Computed values

Formula  Symmetry  Theory  Shear modulus of elasticity [GPa]  E-modulus [GPa]
Co<sub>2</sub>Ni<sub>5</sub>  C2/c  r2SCAN+rVV10  94  248
V<sub>5</sub>S<sub>4</sub>  I4/m  LDA  94  237
La3Nd2Sn4  P21/c  r2SCAN+rVV10  26  68
PbGe<sub>2</sub>I<sub>6</sub>  P-31m  r2SCAN+rVV10  8  21
Ba2AlGe2  C2/m  r2SCAN  8  22
CdC4HO4N3·2H2O  P21/c  r2SCAN+rVV10  13  35
GdAuZn<sub>2</sub>  Fm-3m  r2SCAN  32  87
Mn7Fe  P4/mmm  r2SCAN  57  141
YZrBi  I4/mmm  r2SCAN+rVV10  43  109
L21 ScPd<sub>2</sub>In  -  r2SCAN  44  120
Sc<sub>5</sub>NbN<sub>6</sub>  C2/m  r2SCAN  178  425
CaMgTi<sub>2</sub>O<sub>6</sub>  R3  r2SCAN  79  202